First-principles data

With SG4, we obtain for cubic TlVN2 (Fd-3m) (remark: without LO-TO splitting) a highest-frequency Γ mode without LO–TO splitting of 1089 cm^-1.
Calculations on CdMg4Se2Te3 (C2/m) (at 1.5 GPa) with PET-OMat-S (machine-learned potential) yield a mean atomic volume of 24.4 A^3/atom.